DFT results

Calculations on an O atom (bonded to 3 In and 1 Zn; 3.30 Å from the defect) at an O vacancy (charge 0; the missing O was bonded to 3 In; nearest metals In at 1.5 Å, In at 1.9 Å, In at 2.6 Å, In at 3.0 Å and In at 3.5 Å) in a-InGaZnO (In:Ga:Zn = 10:1:1) with HSE06 on r2SCAN geometries (remark: such values missed their lab check; a learned potential made the glass) yield a nuclear quadrupole coupling constant C_Q of ¹⁷O of -2.83 MHz. With r²SCAN, we obtain for an O atom (bonded to 1 In, 1 Ga and 2 Zn; 2.93 Å from the defect) at an O vacancy holding two H (charge +2; as one H on metal and a hydroxyl; the missing O was bonded to 1 Ga and 3 Zn; nearest metals Ga at 1.7 Å, Zn at 2.1 Å, Zn at 2.2 Å, Zn at 2.7 Å and Ga at 3.0 Å) in amorphous In-Ga-Zn oxide (In:Ga:Zn = 1:3:2) (remark: such values missed their lab check; a learned potential made the glass; includes a lasting rearrangement of the glass) a nuclear quadrupole coupling constant C_Q of ¹⁷O of -2.90 MHz and a quadrupolar asymmetry parameter η_Q of 0.11. Calculations on an O atom (bonded to 1 Ga and 3 Zn at 1.93 to 2.13 Å) in amorphous Ga-Zn oxide (Ga:Zn = 1:5) (defect-free, quenched sample 2) with HSE06 on r2SCAN geometries (remark: such values missed their lab check; a learned potential made the glass) yield a nuclear quadrupole coupling constant C_Q of ¹⁷O of -3.36 MHz. Calculations on an O atom (bonded to 4 In; 3.18 Å from the defect) at an O vacancy (charge 0; the missing O was bonded to 3 In; nearest metals In at 1.4 Å, In at 2.1 Å, In at 2.4 Å, In at 3.3 Å and In at 3.3 Å) in amorphous oxide of In and Zn in the atomic ratio 2:1 with r²SCAN (remark: such values missed their lab check; a learned potential made the glass) yield a nuclear quadrupole coupling constant C_Q of ¹⁷O of -1.98 MHz and a quadrupolar asymmetry parameter η_Q of 0.36. Calculations on an O atom (bonded to 1 In and 2 Ga; 2.62 Å from the defect) at interstitial H (charge -1; as H on metal; nearest metals Zn at 1.6 Å, In at 2.1 Å, Zn at 2.8 Å, In at 3.0 Å and Ga at 3.3 Å) in amorphous InGaZnO₄ with LAK on r2SCAN geometries (remark: such values missed their lab check; a learned potential made the glass; usually not the lowest form at this charge) yield a nuclear quadrupole coupling constant C_Q of ¹⁷O of 6.35 MHz. Calculations on an O atom (bonded to 2 In and 1 Ga; 1.67 Å from the defect) at interstitial H (charge -1; as a hydroxyl; nearest metals Ga at 2.3 Å, In at 2.6 Å, In at 2.7 Å, Ga at 2.7 Å and In at 2.9 Å) in a-InGaZnO (In:Ga:Zn = 2:2:1) with HSE06 on r2SCAN geometries (remark: such values missed their lab check; a learned potential made the glass; the structure isn't a minimum in HSE06; metals trap two of the electrons, and in HSE06 such forms are almost never as stable as charge +1) yield a nuclear quadrupole coupling constant C_Q of ¹⁷O of 5.26 MHz. Calculations on an O atom (bonded to 2 In and 1 Ga; to 4 In without the defect; 3.06 Å from the defect) at interstitial H (charge +1; as a hydroxyl; nearest metals In at 2.5 Å, In at 2.8 Å, In at 2.9 Å, In at 3.1 Å and In at 3.1 Å) in a-InGaZnO (In:Ga:Zn = 3:1:1) with HSE06 on r2SCAN geometries (remark: such values missed their lab check; a learned potential made the glass) yield a nuclear quadrupole coupling constant C_Q of ¹⁷O of -4.00 MHz. With r²SCAN, we obtain for an O atom (bonded to 3 Ga and 1 Zn at 1.86 to 2.08 Å) in amorphous Ga-Zn oxide (Ga:Zn = 5:1) (defect-free, quenched sample 2) (remark: such values missed their lab check; a learned potential made the glass) a nuclear quadrupole coupling constant C_Q of ¹⁷O of -1.34 MHz and a quadrupolar asymmetry parameter η_Q of 0.69.